VLi2HO2 (space group P-3m1) by harmonic phonons (r2SCAN, with PBEsol+U's Born charges) → mean force constant of H (r2SCAN) 48 N/m, square root of the one-axis MSD of hydrogen atoms at 298 K calculated with the r²SCAN functional 0.148 angstrom